According to r2SCAN, a Zn atom (neighbours O at 1.92, 1.92 and 1.97 Å; H at 1.80 and 1.92 Å; nearest metal Zn at 2.94 Å; 1.8 Å from the defect) at an O vacancy holding two H (charge +1; as two H on metals; the missing O was bonded to 1 In, 1 Ga and 2 Zn; nearest metals Ga at 1.7 Å, Zn at 1.9 Å, Zn at 2.3 Å, In at 2.8 Å and Zn at 3.5 Å) in amorphous In-Ga-Zn oxide (In:Ga:Zn = 1:3:2) (remark: a learned potential made the glass; the isotropic part lacks core polarization; this form is never the stable one in HSE06) has an isotropic ⁶⁷Zn hyperfine coupling constant of -18.5 MHz, a zinc-67 principal hyperfine parameter A of smallest magnitude of -3.1 MHz, a ⁶⁷Zn hyperfine principal value (intermediate in magnitude) of -21.0 MHz and a principal ⁶⁷Zn hyperfine coupling constant of largest magnitude of -31.3 MHz.

At the HSE06 level, CaAuAl in Pnma, orthorhombic (geometry optimized at the r²SCAN level, axis convention b < a < c) shows an areal ballistic conductance for transport normal to the (111) plane of 0.389 ×10¹⁵ S/m².

At the r²SCAN+rVV10 level, the reaction [C4H7O]* + HfCp(NMe2)3 → NMe2* + [C4H7O]Hf(C5H5)(NMe2)2* (HfCp(NMe2)3 = (cyclopentadienyl)tris(dimethylamido)hafnium) at a full inhibitor layer of butanal (bound by butanal → C4H7O* + ½ H2; 3.8 per nm²) on Ru (0001), bare (simulation cell cross-section 1.57 nm²) (remark: not checked against measurements; an unconfirmed saddle) shows a saddle-point energy relative to the isolated reactants of 1.79 eV and a transition-state energy relative to the adsorbed state of 2.56 eV.

According to HSE06 on r²SCAN geometries, an In atom (bonded to 5 O; 3.13 Å from the defect) at interstitial H (charge +1; as a hydroxyl; nearest metals Zn at 2.4 Å, In at 2.6 Å, Ga at 2.7 Å, In at 3.1 Å and In at 3.1 Å) in a-In–Ga–Zn–O with cation ratio In:Ga:Zn = 3:1:1 (remark: such values missed their lab check, which had only other elements; a learned potential made the glass; the sign means little, as η is near 1) has a QCC C_Q for In-115 of -249 MHz.